[r2SCAN meta-GGA] Sr2AgO2F (R-3m, #166): compression modulus = 60 GPa
[r2SCAN meta-GGA] LaY14In (Amm2, #38): cell volume per atom = 32.8 Å^3/atom
[r2SCAN shifted to the HSE06 gap] NaCd2Zn2P3 (R-3m, #166): theoretical E_onset − Eg = 0.08 eV, E_onset (direct absorption, α = 10/μm) = 2.41 eV, α_dir(589 nm) = 4.0 per μm, ideal solar cell efficiency η (thickness L = 0.5 μm, direct absorption) = 27.9 %
[r2SCAN+U] InGa2MoO6 (C2/c, #15): Ga NQCC (absolute value) = 17.5 MHz, highest zero-field quadrupole resonance frequency of the Ga nuclei = 9.22 MHz, Vzz at the Mo nucleus = -5.99 ×10²¹ V/m², electric field gradient asymmetry η at the molybdenum nucleus = 0.27, Mo NQCC (absolute value) = 3.18 MHz, highest zero-field quadrupole resonance frequency of the Mo nuclei = 0.942 MHz
[HSE06 hybrid DFT] RbHg2UCl6 (P-3m1, #164): theoretical band gap = 2.39 eV
[r2SCAN+rVV10] K5CoO2Te (P4/mmm): density = 2.71 g/cm³
[r2SCAN meta-GGA] BaRu2Ge2B (P4/mmm, #123): free-carrier plasma energy without interband screening = 3.46 eV, lowest bare plasma energy over all polarisations = 2.73 eV, position of the lowest plasmon resonance = 13.43 eV, solar-weighted absorptance of an optically thick sample = 51 %, daylight transmittance of a 10 nm film = 37 %, spectral width of the indefinite-permittivity range = 0.00 eV
[r2SCAN+rVV10] La6NiRu2Cl3 (C2/m): Vzz at the Ni nucleus = -4.38 ×10²¹ V/m², electric field gradient asymmetry η at the nickel nucleus = 0.04, Ni NQCC (absolute value) = 17.1 MHz, highest zero-field quadrupole resonance frequency of the Ni nuclei = 8.58 MHz, Vzz at the Ru nucleus = -5.97 ×10²¹ V/m², electric field gradient asymmetry η at the ruthenium nucleus = 0.01
[r2SCAN shifted to the HSE06 gap] Li2ZrN2 (P-3m1, #164): E_onset (direct absorption, α = 1/μm) = 3.54 eV, theoretical E_onset − Eg = 0.77 eV, E_onset (direct absorption, α = 10/μm) = 3.65 eV, α_dir(589 nm) = 0.00 per μm, ideal solar cell efficiency η (thickness L = 0.5 μm, direct absorption) = 0.8 %
[r2SCAN meta-GGA] Mg2Ag8Sn (C2/m, #12): nearest-neighbour bond length d(Mg–Ag) = 2.83 Å, nearest-neighbour Ag–Ag distance = 2.84 Å, nearest-neighbour bond length d(Ag–Sn) = 2.92 Å
[r2SCAN+U] CuMnSbO6 (P4_2nm, #102): electron effective mass for density of states calculations = 5.5 m_e, effective density of states in the conduction band at 300 K = 3.2e+20 cm⁻³, separation between the lowest conduction band and the next one of the same spin = 0.08 eV, effective hole mass = 1.7 m_e, effective hole mass for density of states calculations = 1.6 m_e, hole effective density of states (Nv) at 300 K = 5.1e+19 cm⁻³
[r2SCAN meta-GGA] Ba2Ag2Zn3 (C2/m): D(EF) = 0.61 per eV per atom
[r2SCAN meta-GGA] KSmF4 (Pnma, #62): elastic shear modulus = 33.2 GPa, modulus of elasticity in tension = 85.8 GPa, Poisson's ratio = 0.29, density = 5.05 g/cm³, bulk modulus under hydrostatic loading = 67.8 GPa, elastic anisotropy (universal index) = 0.29
[r2SCAN meta-GGA] ZrVIr (Imma): compression modulus = 217 GPa
[r2SCAN meta-GGA] Sc2Hf2Rh3 (R-3m, #166): wavelength of the dip in R(λ) = 440 nm, R at the reflectance dip = 35 %
[HSE06 hybrid DFT] SrZnSn(PO4)2 (P-1, #2): theoretical band gap = 4.52 eV
[r2SCAN+rVV10] Na3VO2(HIO6)·5H2O (P-1, #2): theoretical band gap = 3.31 eV
[r2SCAN meta-GGA] La2PdSi3 (Fmmm, #69): ⟨q_Bader⟩(La) = 1.52 e, ⟨q_Bader⟩(Pd) = -1.14 e, ⟨q_Bader⟩(Si) = -0.64 e
[r2SCAN+rVV10] Tl2BaPuBr8 (P2/m, #10): electron effective mass for density of states calculations = 14 m_e, effective density of states in the conduction band at 300 K = 1.3e+21 cm⁻³, separation between the lowest conduction band and the next one of the same spin = 0.07 eV, effective hole mass = 3.1 m_e, effective hole mass for density of states calculations = 4.9 m_e, hole effective density of states (Nv) at 300 K = 2.7e+20 cm⁻³
[r2SCAN+rVV10 shifted to the HSE06 gap] Cs3K3CaBr8 (R-3m, #166): E_onset (direct absorption, α = 1/μm) = 5.60 eV, theoretical E_onset − Eg = 0.02 eV, E_onset (direct absorption, α = 10/μm) = 6.46 eV, α_dir(589 nm) = 0.00 per μm, ideal solar cell efficiency η (thickness L = 0.5 μm, direct absorption) = 0.0 %
[HSE06 hybrid DFT] BaP (C2/m, #12): theoretical band gap = 0.36 eV
[r2SCAN+U shifted to the HSE06 gap] orthorhombic SmCoO3 (remark: 4f levels left out): E_onset (direct absorption, α = 1/μm) = 3.11 eV, theoretical E_onset − Eg = 0.09 eV, E_onset (direct absorption, α = 10/μm) = 3.33 eV, α_dir(589 nm) = 0.00 per μm, ideal solar cell efficiency η (thickness L = 0.5 μm, direct absorption) = 3.5 %
[r2SCAN meta-GGA] YRuB (P-6m2): nearest-neighbour bond length d(Ru–B) = 2.10 Å, nearest-neighbour bond length d(Y–Ru) = 2.99 Å
[r2SCAN meta-GGA] TiMnCoPt (F-43m, #216): interband imaginary permittivity ε″ at 0.5 eV = 46, interband imaginary permittivity ε″ at 0.75 eV = 19, interband imaginary permittivity ε″ at 1 eV = 14, interband imaginary permittivity ε″ at 1.25 eV = 11, interband imaginary permittivity ε″ at 1.5 eV = 16, interband imaginary permittivity ε″ at 2 eV = 31
[r2SCAN meta-GGA] Ba6Ga5O (R-3c): O NQCC (absolute value) = 0.389 MHz, highest zero-field quadrupole resonance frequency of the O nuclei = 0.117 MHz
[r2SCAN meta-GGA] Sr5AgGa2 (I4/mcm): number of interstitial electrons per formula unit = 0.13
[r2SCAN with spin–orbit coupling] Hf2(CN2)N2 (P-3m1, #164): valence-band spin splitting = 0.00 meV, VB spin-splitting coefficient α = 0.00 eV Å, spin-orbit-induced spin splitting in the conduction band = 0.00 meV, CB spin-splitting coefficient α = 0.00 eV Å
[r2SCAN meta-GGA] TbMn6Sn6 (P6/mmm, #191) (remark: metallic, and in good metals electrons carry most of the heat): K/μ = 1.23, longitudinal sound velocity vL = 3.99 km s⁻¹, sound velocity vT (shear mode) = 2.49 km s⁻¹, average elastic wave velocity vm = 2.74 km s⁻¹, Debye temperature = 303 K, minimum lattice thermal conductivity = 0.68 W/(m·K)
[r2SCAN meta-GGA] Ba3IrO6 (C2/m, #12): Ba 5p orbital occupancy per atom = 5.8, normalized first moment of the occupied Ba 5p projected density of states about the VBM = -11.41 eV, Ir 5d orbital occupancy per atom = 6.0, normalized first moment of the occupied Ir 5d projected density of states about the VBM = -4.85 eV, O 2p orbital occupancy per atom = 5.1, normalized first moment of the occupied O 2p projected density of states about the VBM = -2.41 eV
[r2SCAN+rVV10] CH4EuNaO7P2 (P2_1/c, #14): Eu 5d orbital occupancy per atom = 1.1, normalized first moment of the occupied Eu 5d projected density of states about the VBM = -3.34 eV, Eu 4f orbital occupancy per atom = 6.2, normalized first moment of the occupied Eu 4f projected density of states about the VBM = -0.80 eV, H 1s orbital occupancy per atom = 0.5, normalized first moment of the occupied H 1s projected density of states about the VBM = -5.53 eV
[r2SCAN meta-GGA] Nd3Cu3Sb4 (I-43d, #220): energy spacing of the two uppermost valence bands = 0.00 eV
[r2SCAN meta-GGA] Sc2NbCu (P4/mmm, #123): wavelength of the dip in R(λ) = 460 nm, R at the reflectance dip = 48 %